{"compound": "monoclinic NaLaRu₃OsAs₄", "space_group": "P2, No. 3", "method": "r2SCAN", "magnetic moment [μB/atom]": 0.00}
{"compound": "Ta4SnAs5", "space_group": "R-3m", "method": "r2SCAN+rVV10", "density [g/cm³]": 10.81, "energy above competing phases [meV/atom]": 206, "cohesive energy [eV/atom]": 5.57, "states at Fermi level [per eV per atom]": 0.32}